Simulation summary

When Cd₂Be₂SSe₃ [P3m1] is calculated with HSE, the calculated smallest direct gap is 2.123 eV.
When RbScO₂ [P6₃/mmc] (+2% uniaxial strain along [1-100], other dimensions held) is calculated with r²SCAN, the calculated smallest direct gap is 4.367 eV.